Computed values

Formula	Symmetry	Functional	Result
tetragonal Ag3TiS4	I-42m	DFT-r2SCAN	average Bader charge of Ag 0.51 e; average Bader charge of Ti 1.79 e; average Bader charge of S -0.83 e
hexagonal ZrRuGa	P-62m	DFT-r2SCAN	mean imaginary part of the interband dielectric function from 800 to 2500 nm 23
trigonal CsAgMoCl6	P312	r²SCAN+U+rVV10	calculated band gap 0.24 eV
Rb2TcI4Br2	I4/mmm	r²SCAN+rVV10	energy above the hull (EAH) 7 meV atom⁻¹; E_coh 2.95 eV per atom; D_calc 4.68 g/cm^3; formation enthalpy with spin-orbit coupling -1.043 eV per atom
monoclinic Ca2Co(BO3)2	C2/m	r²SCAN+U	T_MFA 26 K; Curie–Weiss temperature -23 K; magnon band width 4.6 meV; maximum magnon propagation speed 3.1 km/s
Rb2LiGdF6	Fm-3m	DFT-r2SCAN	E_form -3.55 eV per atom
monoclinic BaGaAs	Cm	DFT-HSE06	calculated band gap 0.56 eV
Ac(CN2)F	P21/m	DFT-r2SCAN	average electron effective mass 0.95 m₀